Calculated properties

formula, symmetry, method, remark, mean electron mass [m_e]
Cs2ScLuS4, P-3m1, PBEsol, -, 0.54
LiIn2SbTe2, I-4m2, HSE06, -, 0.11
Ag2CaGeCl6, R3, r2SCAN, -, 1.53
MgGe2S2Se, Immm, mTASK, -, 0.18
K2Na2ThS4, C2/m, r2SCAN, doubtful, 1.14
Sr4H3F5, P-43m, EV93, doubtful, 2.52
SnPbSi2O8, Cmm2, mTASK, -, 0.30
MoTeSe, Cm, rVV10, doubtful, 0.67